First-principles data

crystal  case  theory  remark  result
amorphous SiO2 with 4.1 OH per nm²  etch step (*O)3Si(OH) + HF(g) + NH3(g) → (*O)3SiF + H2O(g) + NH3(g) (HF replacing OH, with NH3 as the proton's relay), at a site where one Si atom starts bonded to O at 1.60, O at 1.63, O at 1.64, O at 1.64 Å, 1.45 nm² cell  transition-state theory on r2SCAN+rVV10  this method missed its lab check on barriers; a higher saddle may lie on the way; one patch of a glass that a learned potential made; one site of one small amorphous model; the products lie above the transition state; the surface is metastable, as it has a lower form  base-10 logarithm of the forward rate constant in s⁻¹ at 25 °C, with the adsorbed state as the initial state -2.6; base-10 logarithm of the forward rate constant in s⁻¹ at 250 °C, with the adsorbed state as the initial state 3.9; base-10 logarithm of the forward rate constant in s⁻¹ at 600 °C, with the adsorbed state as the initial state 7.4
Si(001)-(2×1) with no spectator adsorbates around the reaction site  reaction GaCl2* → GaCl* + Cl* (decomposition of an adsorbed fragment; the group's Cl moves to a surface Si atom that is three or more bonds from its site, and its Ga atom bonds to a surface Si atom that is two bonds from its site) at the two atoms of one dimer (Si-GaCl2 and Si-Cl), 2.36 nm² supercell  transition-state theory on RPBE//r2SCAN+rVV10  r2SCAN+rVV10 missed its lab check on barriers; a lower path may exist; a state with two lone dangling bonds may have a lower, spin-polarized form; the reference surface isn't in its lowest form  log10 k<sub>int</sub> (k<sub>int</sub> in s⁻¹, from an intermediate) at 400 °C 12.1; log10 k<sub>int</sub> (k<sub>int</sub> in s⁻¹, from an intermediate) at 600 °C 12.2; log10 k<sub>int</sub> (k<sub>int</sub> in s⁻¹, from an intermediate) at 800 °C 12.2; log10 k<sub>int</sub> (k<sub>int</sub> in s⁻¹, from an intermediate) at 1000 °C 12.3
otherwise adsorbate-free Si<sub>0.5</sub>Ge<sub>0.5</sub>(001) 2×1 surface, epitaxially strained to Si (−2.0%)  reaction H* + H* → H2(g) (recombinative desorption) at the two atoms of one dimer (Si-H and Si-H), 2.36 nm² supercell  transition-state theory on rev-vdW-DF2//r2SCAN+rVV10  r2SCAN+rVV10 missed its lab check on barriers; one random arrangement of the alloy  decadic logarithm of the kinetic constant for passing over the barrier, k in s⁻¹, at 400 °C -3.1; decadic logarithm of the kinetic constant for passing over the barrier, k in s⁻¹, at 600 °C 0.7; decadic logarithm of the kinetic constant for passing over the barrier, k in s⁻¹, at 800 °C 3.1; decadic logarithm of the kinetic constant for passing over the barrier, k in s⁻¹, at 1000 °C 4.8